* vanadium impurity at the CSL Σ3 (112)[1-10] symmetric tilt boundary in face-centred cubic copper, most stable site, one solute atom per 0.63 nm²: r2SCAN meta-GGA r_min(V–Cu) measured from the solute 2.50 Å, QTAIM charge of the V solute 1.03 e, Hirshfeld spin moment of the V solute 2.27 μB, Voronoi volume of the V solute 13.0 Å^3
* amorphous In-Ga-Zn oxide (In:Ga:Zn = 3:1:1), O atom (bonded to 3 In and 1 Ga; 3.84 Å from the defect) at interstitial H (charge -1; as H on metal; nearest metals Zn at 1.9 Å, In at 1.9 Å, In at 2.1 Å, In at 3.1 Å and In at 3.2 Å): r2SCAN meta-GGA (remark: such values missed their lab check; a learned potential made the glass; usually not the lowest form at this charge; includes a lasting rearrangement of the glass) ¹⁷O C_Q 2.67 MHz, quadrupolar asymmetry parameter ηQ 0.32
* Si solutes at the coherent Σ3 (112) twin, tilt axis [1-10], in bcc W, 1.36 solute atoms per nm²: r2SCAN meta-GGA (remark: this method missed its lab check) lowest segregation energy E_seg,min with respect to the most stable solute site in bulk W (negative if bound) -0.41 eV
* alpha-quartz SiO2 in P3221, F on O's site next to S on O's site, net spin 1 μB at charge 0 and 0 μB at charge -1, in a metastable form at charge -1: r2SCAN meta-GGA (remark: one charge is never the lowest (negative U); one vibration describes it poorly; from an extrapolated curve; such barriers missed their lab check, and real ones can be far lower) classical hole capture barrier at charge -1 from the configuration coordinate diagram 1.17 eV
* a-InZnO (In:Zn = 5:1), H atom (neighbours In at 1.89 Å (which has 5 O), In at 1.92 Å (5 O); nearest O at 2.37 and 2.51 Å) at an O vacancy with one H 3.6 Å away (charge 0; as H on metal; the missing O was bonded to 4 In; the metals nearest to the vacant site are In at 2.0 Å, In at 2.2 Å, In at 2.4 Å, In at 2.5 Å and In at 3.5 Å): r2SCAN meta-GGA (remark: a learned potential made the glass; it may ionize in a larger cell; this form is never the stable one in HSE06) local s spin magnetization inside the PAW sphere 0.005 electrons
* hafnium dioxide in Pca2₁, polar orthorhombic structure, axes b < c < a, in tension along [010], other stresses relaxed: r2SCAN meta-GGA minimum Hf–O distance at maximum stress among atoms that are neighbors in the unstrained crystal 2.11 Å, maximum Hf–O bond length at peak stress (bonds as defined in the unstrained crystal) 2.33 Å, min. O-O distance at max. stress (neighbors defined at zero strain) 2.45 Å, maximum O-O distance at maximum stress among pairs that are neighbors at zero strain 2.67 Å
* a-InZnO (In:Zn = 2:1), In atom (neighbours O at 2.03, 2.06, 2.09 and 2.10 Å; nearest metal Zn at 2.94 Å; 3.07 Å from the defect) at interstitial H (charge +1; as a hydroxyl; nearest metals In at 2.6 Å, In at 2.7 Å, In at 3.0 Å, In at 3.1 Å and In at 3.1 Å): r2SCAN ΔSCF (remark: not checked against measurements; a learned potential made the glass; includes a lasting rearrangement of the glass; without the cell's charged background, about 0.2 eV higher per unit of positive charge) core-electron binding energy shift ΔCEBE of In 3d from the In mean in the defect-free film -0.04 eV
* the reaction Sc(Me-amd)Cp2* → Sc(cyclo[CCHCHCHCH])(Me-amd)(Cp)* + H* on Al/Sc-terminated Al3Sc(111) precovered with 2.0 (Cp) per nm², 2.03 nm² cell, Me-amd: N,N'-dimethylacetamidinate: harmonic transition-state theory on optB88-vdW//rev-vdW-DF2 (remark: the same calculation in rev-vdW-DF2 missed its lab check on clean surfaces' barriers; any barrier to entering the layer is left out; may be too fast, as any rise to the separated fragments isn't counted) decadic logarithm of the reactive sticking coefficient at 300 °C in the absence of blocking by the layer -5.2